First-principles data

## cubic perovskite SrCrO$_3$ (Pm$\bar{3}$m, cubic)
r²SCAN results
shear elastic modulus: 114 GPa
Young's modulus E: 286 GPa

## DyGaO$_3$ (Ia$\bar{3}$, cubic)
r²SCAN results
shear elastic modulus: 78 GPa
Young's modulus E: 202 GPa

## Ba$_5$W$_4$O$_{15}$ (P6$_3$/mmc, hexagonal)
r²SCAN results
shear elastic modulus: 54 GPa
Young's modulus E: 141 GPa

## Li$_2$ThPt$_3$ (P6/mmm, hexagonal)
r²SCAN results
shear elastic modulus: 59 GPa
Young's modulus E: 154 GPa